Calculated properties

According to PBEsol+D3, InAs7O12 in P1 (remark: doubtful) has a directional harmonic mean hole mass ⟨1/mh*⟩⁻¹ of 2.587 m0.
At the DFT (LDA) level, N in Immm (at 1.5 gigapascals) (remark: doubtful: it relaxed to a cell whose proportions differ from the given one's by over 8%) shows a directional harmonic mean hole mass ⟨1/mh*⟩⁻¹ of 3.446 m0.